At the transition-state theory on optB88-vdW//r2SCAN+rVV10 level, the reaction O-H* + MoOCl4 → O-MoOCl3* + HCl on Si0.5Ge0.5(100) with OH on the Si end and H on the Ge end of each dimer, placed on alternate sides of the row (A = 1.22 nm², P = 10 Pa) (remark: r2SCAN+rVV10 missed its lab check on sticking probabilities; one random arrangement of the alloy) shows a log10 of the backward rate constant (s⁻¹) at 250 °C of 10.7 and a log10 of the probability of reaction per gas-surface collision at 250 °C of 0.0.
At the rev-vdW-DF2//r2SCAN+rVV10 level, the reaction GaMe3 → C3H8Ga* + H* (by C-H scission, on the surface's metal atoms; GaMe3 = trimethylgallium) at a full inhibitor layer of aniline (bound by aniline → C6H6N* + ½ H2; 4.5 per nm²) on clean TiN(100) surface (1.78 nm² supercell) (remark: not checked against measurements; other bonds change too) shows an energy of the adsorbed products relative to the separated reactants of 1.61 eV.
At the rev-vdW-DF2//r2SCAN+rVV10 level, the reaction MoCl5 → MoCl4* + Cl* at a full inhibitor layer of ethanol (bound by EtOH → C2H5O* + H*; 5.1 per nm²) on clean C54-TiSi2(001) (1.57 nm² supercell) (remark: not checked against measurements; the inhibitors move aside, over an unknown barrier; the slab has a lower form; the top may be a constrained point on the way into the layer) shows a transition-state level, with the zero of energy at the separated reactants of -0.70 eV and a transition-state destabilization by the inhibitor (positive if raised), inhibited minus uninhibited surface at their respective best sites of 6.11 eV.
According to transition-state theory on optB88-vdW//r2SCAN+rVV10, tricarbonyl(trimethylenemethane)ruthenium adsorbed on a full inhibitor layer of (dimethylamino)trimethylsilane (bound by SiMe3(NMe2) + H* → SiC3H9* + C2H7N; 3.4 per nm²), less one molecule per cell, on Si(100)-2×1 fully covered by H–Si–Si–OH dimers with the same orientation along the row (A = 1.18 nm², P = 10 Pa) (remark: not checked against measurements; with estimated vibrations) has a log10 of the equilibrium fractional coverage by the intact molecule at 250 °C, ignoring reactions of -5.1.
According to r2SCAN+rVV10, the reaction Hf(NMe2)4 → HfC8H24N4(H)* (in which the surface's O-H bond parts, with what it took from the surface in brackets; Hf(NMe2)4 = tetrakis(dimethylamido)hafnium) at a full inhibitor layer of dichlorodimethylsilane (bound by SiMe2Cl2 + H* → SiC2H6Cl* + HCl; 3.3 per nm²), less one molecule per cell, on amorphous HfO2 with 6.7 OH per nm² (1.19 nm² cell) (remark: one patch of a glass that a learned potential made) has a Bader charge on the reacting O atom in the transition state of -1.32 e, a Bader charge on the reacting H atom in the transition state of 0.57 e and a Bader charge on the reacting N atom in the transition state of -1.17 e.
At the transition-state theory on optB88-vdW//r2SCAN+rVV10 level, MoCl5 adsorbed on a full inhibitor layer of (3-aminopropyl)triethoxysilane (bound by APTES → SiC7H18NO2* + C2H5O*; 1.3 per nm²), less one molecule per cell, on clean W(110) (A = 1.48 nm², P = 10 Pa) (remark: not checked against measurements; its electronic state is in doubt; with estimated vibrations) shows a log10 of the equilibrium fractional coverage by the intact molecule at 400 °C, ignoring reactions of 0.0.
At the r2SCAN+rVV10 level, the reaction Hf(MeCp)2Me2 → Hf(MeCp)Me2* + MeCp* (Hf(MeCp)2Me2 = dimethylbis(methylcyclopentadienyl)hafnium) at a full inhibitor layer of aniline (bound by aniline → C6H6N* + ½ H2; 1.9 per nm²), less one molecule per cell, on bare Ru(0001) (1.57 nm² cell) (remark: not checked against measurements; other bonds change too) shows an energy of the adsorbed products relative to the separated reactants of -2.48 eV.
At the rev-vdW-DF2//r2SCAN+rVV10 level, the reaction MoF6 → MoF4* + F* + F* at a full inhibitor layer of butylphosphonic acid (bound by BuPO3H2 → PC4H10O3* + ½ H2; 5.9 per nm²) on bare Mo(110) (1.54 nm² cell) (remark: not checked against measurements; includes a rearrangement of the surface; the inhibitors move aside, over an unknown barrier) shows an energy of the adsorbed products relative to the separated reactants of 2.09 eV.
According to optB88-vdW//r2SCAN+rVV10, TiBr4 adsorbed on a full inhibitor layer of butanethiol (bound by BuSH → C4H9S* + ½ H2; 6.1 per nm²), less one molecule per cell, on clean Cu(111) (1.48 nm² supercell) (remark: not checked against measurements) has an adsorption energy for molecular (undissociated) adsorption, negative if favorable of -0.97 eV.
According to optB88-vdW//r2SCAN+rVV10, the reaction O-[C4H12NSi]* + Mo(NMe2)4 → O-Mo(NMe2)3* + [C4H12NSi]NMe2 (Mo(NMe2)4 = tetrakis(dimethylamido)molybdenum) at a full inhibitor layer of bis(dimethylamino)dimethylsilane (bound by SiMe2(NMe2)2 + H* → SiC4H12N* + C2H7N; 2.1 per nm²), less one molecule per cell, on a-SiO2 with an OH site density of 4.1 sites/nm² (1.45 nm² supercell) (remark: not checked against measurements; an unconfirmed saddle; one patch of a glass that a learned potential made; the reference layer relaxed to a lower form; the slab has a lower form) has a transition-state level, with the zero of energy at the separated reactants of 1.05 eV and an energy barrier with respect to the adsorbed state of 2.06 eV.
At the r2SCAN+rVV10 level, the reaction O-H* + MoCl5 → O-MoCl4* + HCl at a full inhibitor layer of trimethoxy(phenyl)silane (bound by SiPh(OMe)3 + H* → SiC8H11O2* + CH4O; 1.8 per nm²) on a-Al2O3 with an OH site density of 7.2 sites/nm² (1.11 nm² supercell) (remark: one patch of a glass that a learned potential made; the slab has a lower form) shows a r‡(H–Cl) for the reacting atoms of 1.46 Å, a r‡(Mo–O) for the reacting atoms of 1.94 Å, a r‡(O–H) for the reacting atoms of 1.32 Å and a r‡(Mo–Cl) for the reacting atoms of 2.70 Å.
According to transition-state theory on ωB97M-V//r2SCAN+rVV10, the reaction O-H* + TiCl4 → O-TiCl3* + HCl at a full inhibitor layer of acetylacetone (enol) (bound by Hacac + OH* → C5H7O2* + H2O; 2.0 per nm²) on a-TiO2 with an OH site density of 4.1 sites/nm² (A = 1.46 nm², P = 10 Pa) (remark: not checked against measurements; from a constrained structure, not a true saddle; one patch of a glass that a learned potential made; the products lie above the transition state; with estimated vibrations) has an E_a(from adsorbed state, 250 °C) in the Arrhenius rate law of 0.54 eV, a log10[k(250 °C)/s⁻¹] for the adsorbed precursor state reacting of 7.9 and a log10 of the probability of reaction per gas-surface collision at 250 °C of 0.0.
According to transition-state theory on r2SCAN+rVV10, HfCl4 adsorbed on a full inhibitor layer of butylphosphonic acid (bound by BuPO3H2 → PC4H10O3* + H*; 2.8 per nm²), less one molecule per cell, on (0001) surface of wurtzite CoO bearing 5.7 bridging OH groups per square nanometre, representing cobalt native oxide (A = 1.40 nm², P = 10 Pa) (remark: not checked against measurements; with estimated vibrations) has a log10 of the equilibrium fractional coverage by the intact molecule at 250 °C, ignoring reactions of 0.0.
At the rev-vdW-DF2//r2SCAN+rVV10 level, bis(ethylcyclopentadienyl)ruthenium adsorbed on a full inhibitor layer of (dimethylamino)trimethylsilane (bound by SiMe3(NMe2) → SiC5H14N* + ½ H2; 2.0 per nm²) on bare tetragonal W2N(001), of the β-Mo2N type (1.46 nm² cell) (remark: not checked against measurements; its electronic state is in doubt; the slab has a lower form) shows an adsorption energy for molecular (undissociated) adsorption, negative if favorable of -0.91 eV.
At the transition-state theory on HSE06-D3(BJ)//r2SCAN+rVV10 level, trimethoxy(propyl)silane adsorbed on OH- and NH-terminated β-Si3N4(0001) (6.0 OH/nm², 6.0 NH/nm²) (1.50 nm² supercell) (remark: not checked against measurements; the slab has a lower form) shows an Arrhenius activation energy E_a,des for desorption of the intact molecule, T = 250 °C of 0.94 eV, a log10 of the molecular desorption rate constant in s⁻¹ at 150 °C of 8.2, a log10 of the molecular desorption rate constant in s⁻¹ at 250 °C of 10.4, a log10 of the molecular desorption rate constant in s⁻¹ at 350 °C of 11.8 and a log10 of the molecular desorption rate constant in s⁻¹ at 450 °C of 12.8.
At the transition-state theory on optB88-vdW//r2SCAN+rVV10 level, the reaction Ru(EtCp)(NC4H4) → Ru(EtCp)* + NC4H4* (Ru(EtCp)(NC4H4) = (ethylcyclopentadienyl)(pyrrolyl)ruthenium) on clean Co(0001) (A = 0.84 nm², P = 10 Pa) (remark: r2SCAN+rVV10 missed its lab check on sticking probabilities; crowded by its periodic images; from a constrained structure, not a true saddle; the adsorbed molecule has a nearly broken bond; with estimated vibrations) shows a log10[k(250 °C)/s⁻¹] for the adsorbed precursor state reacting of 5.2.